Calculations on CdMn2TiO6 (space group R3) (on the lattice of CdMn2SnO6) with DFT-LDA yield a calculated band gap of 0.8 eV.

With HISS, we obtain for monoclinic Pd₅Al (space group C2/m, #12) (lattice fixed to that of Pd₅Sn) a calculated band gap of 0.0 eV.

With r2SCAN meta-GGA, we obtain for trigonal Pt₃Pd₂Cu (space group P-3m1, #164) a calculated band gap of 0.0 eV.

Calculations on tetragonal BaGa₂Sb (space group P4mm, #99) with HSE06 hybrid DFT yield a calculated band gap of 0.0 eV.

Calculations on YCu3P2 (space group P-3m1) with revTPSS yield a calculated band gap of 0.0 eV.

Calculations on BiSbSeTe2 (space group P2/m) with HSE12 yield a calculated band gap of 0.6 eV.

Calculations on tetragonal InGaSb₂ (space group P-4m2, #115) (applied [110]–[001] shear of +3.6%) with DFT-LDA yield a calculated band gap of 0.0 eV. Experiment gives unstrained Ga0.5In0.5Sb (alloy, F-43m) a band gap of 0.34 eV.

With DFT (PBEsol), we obtain for tetragonal TaRhCoZn (space group I-4m2, #119) (5 GPa) a calculated band gap of 0.0 eV.

With HSE06 hybrid DFT, we obtain for monoclinic In₂AlGaN₃Sb (space group Cm, #8) (lattice fixed to that of In₂AlGaN₃As) a calculated band gap of 0.0 eV.

Calculations on hexagonal Ta₄GeC₂P (space group P-6m2, #187) with HSE06 hybrid DFT yield a calculated band gap of 0.0 eV.

Calculations on monoclinic Na₂LaBiS₄ (space group P2/m, #10) with r2SCAN+D4 yield a calculated band gap of 2.2 eV.

Calculations on trigonal KGeO₆I (space group P312, #149) with optB88-vdW yield a calculated band gap of 1.6 eV.